First-principles data

Calculations on Bi₇YS₁₂ in P2₁/m with r²SCAN+rVV10 yield an enthalpy of formation of -0.69 eV/atom.
With r2SCAN, we obtain for AlMn₃ in I4/mmm an enthalpy of formation of -0.19 eV/atom.
With r2SCAN, we obtain for ZnCuNi₂ in P4/mmm a crystal density of 9.08 g/cm3, an energy relative to the most stable decomposition products of 25 meV atom⁻¹, a cohesive energy Ec of 3.77 eV/atom and a total DOS at the Fermi energy of 0.65 per eV per atom.
Calculations on the (310) surface of Li3NbO4 in I-43m with r2SCAN yield a γ_surf of 0.83 J m⁻².
With r2SCAN, we obtain for Fe₄NaGe₂ in P4₂/mnm (remark: the magnetic order is undecided) a magnetic moment of 0.00 Bohr magnetons per atom.
With r²SCAN+U, we obtain for MnGa2O4 in Fd-3m a theoretical band gap of 2.27 eV.
Calculations on a GaNi₆Ge₂Sb(010) slab in P2₁/c with RPBE yield a RPBE ΔE_ads(*H) of -0.49 eV, a RPBE ΔE_ads(*Cl) of -0.74 eV and a DFT-RPBE ΔΔE_ads(H − Cl) of 0.26 eV.
Calculations on an Al₂Ni₄FeTi(112) slab in P4/mmm with r2SCAN yield a γ_surf of 1.95 J m⁻².
With r²SCAN+rVV10, we obtain for Li3BiMg2O6 in C2/m a bulk modulus of 107 GPa.
Calculations on Pt₂ReTa₄ in I4/mmm with r2SCAN yield a crystal density of 18.39 g/cm3, an energy relative to the most stable decomposition products of 38 meV atom⁻¹, a cohesive energy Ec of 7.78 eV/atom and a total DOS at the Fermi energy of 0.42 per eV per atom.
Calculations on EuTcO3 in Pnma with HSE06 yield a maximum local magnetic moment of 6.76 μB and a magnetization of 0.00 T.
With r2SCAN, we obtain for Ta3Ge in P42/n a crystal density of 14.81 g/cm3, an energy relative to the most stable decomposition products of -39 meV atom⁻¹, a cohesive energy Ec of 7.27 eV/atom and a total DOS at the Fermi energy of 0.47 per eV per atom. Experiment gives Ta3Ge (Fe3P type, I-4) a density of 14.83 g/cm³ (X-ray density, X-ray powder diffraction).